Crystal	Case	Functional	Remark	Quadrupole coupling C_Q of ⁶⁷Zn [MHz]
amorphous multicomponent oxide with In, Ga and Zn cations in a mole ratio of 2:1:1	Zn atom (bonded to 4 O; 3.63 Å from the defect) at interstitial H (charge +1; as a hydroxyl; nearest metals Ga at 2.3 Å, In at 2.4 Å, Ga at 2.5 Å, Ga at 2.8 Å and In at 3.0 Å)	HSE06 on r2SCAN geometries	such values missed their lab check; a learned potential made the glass	-36.7